1. IrAsTe (space group Pmn2₁, No. 31): vdW-DF2 lowest q = 0 optical phonon frequency ν_opt (minus sign if imaginary) 83.41 cm⁻¹
2. Mg₃Pd₄Sn₂ (space group P3̄m1, No. 164): PET-MAD-S 1.6 (machine-learned potential) lowest q = 0 optical phonon frequency ν_opt (minus sign if imaginary) 48.97 cm⁻¹
3. ordered Sn₀.₂Ge₀.₈S₀.₄Te₀.₆ (space group I4mm, No. 107): PET-OMAD-S (machine-learned potential) lowest q = 0 optical phonon frequency ν_opt (minus sign if imaginary) -129.4 cm⁻¹
4. ordered Hg₀.₅Zn₀.₅S₀.₅Se₀.₅ (space group R3m, No. 160), biaxially strained by +3% in the (0001) plane, cell otherwise fixed: Stillinger-Weber (force field) lowest q = 0 optical phonon frequency ν_opt (minus sign if imaginary) 74.59 cm⁻¹
5. ordered Mg₀.₅Zn₀.₅S₀.₇₅Te₀.₂₅ (space group R3m, No. 160): PBEsol lowest q = 0 optical phonon frequency ν_opt (minus sign if imaginary) 28.80 cm⁻¹
6. Nb₃Ta₂W₃ (space group Immm, No. 71): PBEsol lowest q = 0 optical phonon frequency ν_opt (minus sign if imaginary) 85.52 cm⁻¹
7. ordered Ga₀.₆₂₅Al₀.₃₇₅Se₀.₈₇₅S₀.₁₂₅ (space group P3m1, No. 156): PET-OMat-S+D3(BJ) (machine-learned potential) lowest q = 0 optical phonon frequency ν_opt (minus sign if imaginary) 13.37 cm⁻¹
8. C₁₃H₁₀N₄S₅ (space group C2, No. 5), at 1 GPa: rVV10 lowest q = 0 optical phonon frequency ν_opt (minus sign if imaginary) -29.54 cm⁻¹
9. Mg₃Au₄Ga (space group P4/mmm, No. 123): r²SCAN lowest q = 0 optical phonon frequency ν_opt (minus sign if imaginary) 20.13 cm⁻¹
10. LuAuO₂ (space group R3̄m, No. 166): SevenNet-l3i5 (machine-learned potential) lowest q = 0 optical phonon frequency ν_opt (minus sign if imaginary) 77.89 cm⁻¹
11. C₃NH₅I, freestanding sheet, fixed C₃NH₅Br cell: PBEsol lowest q = 0 optical phonon frequency ν_opt (minus sign if imaginary) 17.76 cm⁻¹
12. Ba₂Fe₁₃O₂₂ (space group Cmce, No. 64): PET-OMat-S (machine-learned potential) lowest q = 0 optical phonon frequency ν_opt (minus sign if imaginary) 61.23 cm⁻¹
13. WPd6Au2 (space group C2/m): MACE-MPA-0 (machine-learned potential) lowest q = 0 optical phonon frequency ν_opt (minus sign if imaginary) 50.32 cm⁻¹
14. C9H8INO2S (space group P-1), at 3 GPa: PET-MAD-S 1.6+D3(BJ) (machine-learned potential) lowest q = 0 optical phonon frequency ν_opt (minus sign if imaginary) 54.32 cm⁻¹
15. Rb₂Sn₂O₃ (space group R3̄m, No. 166), +3.6% shear, axes [11̄00] and [0001]: PBEsol (remark: doubtful) lowest q = 0 optical phonon frequency ν_opt (minus sign if imaginary) 32.73 cm⁻¹, average electronic part of the relative permittivity 5.258, polarization-averaged long-wavelength refractive index 2.293
16. PuGe2 (space group P6/mmm): HSE06 (remark: not the ground state; doubtful: the cell isn't fully relaxed) lowest q = 0 optical phonon frequency ν_opt (minus sign if imaginary) 67.56 cm⁻¹
17. SrCu₃Al₂ (space group P6/mmm, No. 191): PBEsol lowest q = 0 optical phonon frequency ν_opt (minus sign if imaginary) 38.29 cm⁻¹
18. C7H9NO2S (space group P1): r2SCAN+D3(BJ) lowest q = 0 optical phonon frequency ν_opt (minus sign if imaginary) 37.63 cm⁻¹
19. TlAlF₆ (space group R3̄, No. 148): PBEsol lowest q = 0 optical phonon frequency ν_opt (minus sign if imaginary) 128.3 cm⁻¹, average electronic part of the relative permittivity 2.546, polarization-averaged long-wavelength refractive index 1.596, Δn (ne − no) 0.018
20. Ti3V3Ir2 (space group R32): MACE-MPA-0 (machine-learned potential) lowest q = 0 optical phonon frequency ν_opt (minus sign if imaginary) 75.97 cm⁻¹
21. RbKZnS (space group F-43m): r²SCAN lowest q = 0 optical phonon frequency ν_opt (minus sign if imaginary) 63.00 cm⁻¹
22. ordered Zn₀.₅Cd₀.₅S₀.₅Te₀.₂₅Se₀.₂₅ (space group P4/mmm, No. 123): PET-MAD-S 1.6 (machine-learned potential) lowest q = 0 optical phonon frequency ν_opt (minus sign if imaginary) -156.6 cm⁻¹
23. GeSi5 (space group P-3m1), +2% uniaxial strain along [0001]: CHGNet 0.3.0 (machine-learned potential) lowest q = 0 optical phonon frequency ν_opt (minus sign if imaginary) 33.01 cm⁻¹
24. TiSnPtS₆ (space group R3, No. 146): PET-OMAD-S+D3(BJ) (machine-learned potential) (remark: doubtful: it relaxed to a cell whose proportions differ from the given one's by over 8%) lowest q = 0 optical phonon frequency ν_opt (minus sign if imaginary) -57.36 cm⁻¹